[N12] Hf3Sb [P1, triclinic], Bi_Sb, 1 in 8 (remark: doubtful: it includes the strain energy of another functional's geometry): substitutional energy = 1.33 eV
[PBEsol] Ir3NiSi2 [P-4m2, tetragonal], Ge_Si, 1 in 8: substitutional energy = 1.32 eV